DFT results

formula; symmetry; method; remark; result
UBaTlSe₄; I4mm; r²SCAN+rVV10; -; "density-of-states mass of conduction electrons 7.5 mₑ; NC (300 K) 5.2e+20 cm^-3; energy separation to the next conduction band of the same spin 0.00 eV; hole mass 0.79 mₑ; DOS effective mass m*_DOS (holes) 1.3 mₑ; VB effective density of states at room temperature 3.8e+19 cm^-3"
Np₂PaK₃O₉; P3̄m1; r²SCAN; -; Np-site μ_spin magnitude (incl. SOC) 1.68 Bohr magnetons
HfAg; P4/nmm; r²SCAN; -; "imaginary part of the interband dielectric function at 0.5 eV 5.2; imaginary part of the interband dielectric function at 0.75 eV 5.7; imaginary part of the interband dielectric function at 1 eV 13; imaginary part of the interband dielectric function at 1.25 eV 17; imaginary part of the interband dielectric function at 1.5 eV 22; imaginary part of the interband dielectric function at 2 eV 27"
Y3HfRu4; R-3m; r²SCAN; -; "reflectance dip wavelength 420 nm; reflectance R(λ_dip) 35 %"
ordered Ga₀.₅Al₀.₅Te; P6̄m2; r²SCAN+rVV10; -; "shear modulus 16.3 GPa; tensile modulus 40.3 GPa; Poisson ratio 0.24; density 4.74 g/cc; K 21.9 GPa; universal anisotropy 2.3"
ZnSeO₄; Pnma; r²SCAN; -; atomic volume 12.5 Å³/atom
Rh₂Mg₄GeSi; P6̄m2; r²SCAN; -; "elastic stiffness constant C11 222 GPa; elastic stiffness constant C12 105 GPa; elastic stiffness constant C13 42.8 GPa; elastic stiffness constant C33 124 GPa; elastic stiffness constant C44 64.1 GPa"
Nb₃ZrB₄; Pmm2; r²SCAN; -; "Bader partial charge averaged over Zr sites 1.48 e; Bader partial charge averaged over Nb sites 1.00 e; Bader partial charge averaged over B sites -1.12 e"
Al₂Zn₁₃; R3̄m; r²SCAN; -; enthalpy of formation 0.09 eV/atom
LaYCuSi3; Fmmm; r²SCAN; -; "reflectivity at 450 nm 45 %; reflectivity at 550 nm 45 %; reflectivity at 633 nm 56 %; reflectivity at 650 nm 57 %"
PtFe₄Ti; F4̄3m; r²SCAN; -; "N(EF) with SOC 0.92 per eV per atom; cohesive energy with SOC 4.95 eV/atom"
SnLa₂; I4/mmm; r²SCAN; -; net magnetic moment μ 0.00 μB/atom
Cu₄HfY; P4/mmm; r²SCAN; metallic, and in good metals electrons carry most of the heat; "electronic thermal conductivity from the Wiedemann–Franz law at room temperature 32 W m⁻¹ K⁻¹; bulk-to-shear modulus ratio 2.66; speed of longitudinal sound waves 4.36 km s⁻¹; sound velocity vT (shear mode) 2.18 km s⁻¹; average sound velocity 2.45 km s⁻¹; characteristic Debye temperature Θ 289 K; lower limit of lattice thermal conductivity 0.76 W m⁻¹ K⁻¹"
Mn₂Tl₃Cl₂F₅; I4/mmm; r²SCAN+U+rVV10; -; Mn-site μ_spin magnitude (incl. SOC) 4.20 Bohr magnetons
AgPt₂Y₄; R3̄m; r²SCAN; -; "shortest Y–Pt distance 2.93 Å; shortest Y–Ag distance 3.05 Å"
ordered Cs₀.₅Rb₀.₅O₂; C2/m; r²SCAN; -; "VB effective density of states at room temperature 1.6e+20 cm^-3; E(VB) − E(VB−1) in the spin channel of the valence-band maximum 0.05 eV; absolute VBM↑–VBM↓ separation 0.58 eV"
Al₂Ni₂La; Fddd; r²SCAN; -; "bare intraband plasma frequency ħω_p 3.23 eV; lowest principal unscreened plasma frequency 2.90 eV; lowest plasmon excitation energy 13.88 eV; Q_LSP (−ε′/ε″) at 633 nm 0.25; solar absorptance αs (opaque) 41 %; daylight transmission at 10 nm thickness 33 %"
Mg₂MnP₂O₈; P2₁/c; r²SCAN+U shifted to the HSE06 gap; -; "zero-frequency electronic refractive index 1.57; optical dielectric constant 2.47; refractive index at a wavelength of 589 nm 1.58; long-wavelength birefringence 0.017; birefringence at a wavelength of 589 nm 0.017; constringence 73"
Mn₄ScGe₆; I4̄2m; r²SCAN; -; "absolute value of the nuclear quadrupole coupling constant of manganese 39.4 MHz; Mn NQR frequency ν_NQR (highest line) 11.3 MHz"
Ga₂InTi₃; P4/mmm; r²SCAN; -; "principal EFG component Vzz at the In site -10.8 ×10²¹ V/m²; asymmetry parameter of the electric field gradient at In 0.00; absolute value of the nuclear quadrupole coupling constant of indium 201 MHz; In NQR frequency ν_NQR (highest line) 33.6 MHz; principal EFG component Vzz at the Ga site -8.31 ×10²¹ V/m²; asymmetry parameter of the electric field gradient at Ga 0.00"
Al₂NiZr; R3̄m; r²SCAN; -; "imaginary part of the interband dielectric function at 3 eV 14; imaginary part of the interband dielectric function at 5 eV 11"
Np(PO4)F; P21/c; r²SCAN; -; Np-site μ_spin magnitude (incl. SOC) 2.46 Bohr magnetons
CuSe₆Br₂; P1̄; r²SCAN+rVV10; -; "minimum Se–Se interatomic distance 2.34 Å; shortest Cu–Se distance 2.43 Å; shortest Cu–Br distance 2.44 Å"
Al₄Zn₄Sr₃; I4̄3m; r²SCAN; -; "free-carrier plasma frequency 4.03 eV; √⟨v_F²⟩ 6.25 ×10⁵ m/s; bulk resistivity × electron mean free path 19.5 ×10⁻¹⁶ Ω m²"